{"compound": "(100) InGaNSb surface", "space_group": "Pmn2_1, orthorhombic", "system": "5.7 Å thick layer", "method": "GAM", "calculated direct gap Eg,dir [eV]": 0.788}
{"compound": "(11-20) Cd2Zn3S2Se3 surface", "space_group": "R3m, rhombohedral", "system": "4.0 Å thick layer", "method": "r²SCAN+D4", "calculated direct gap Eg,dir [eV]": 2.676}